At the HSE06 hybrid DFT level, Mg3Zn4S2Se5 [R3m] shows a lattice parameter a of 4.043 Å and a lattice parameter c of 69.69 Å.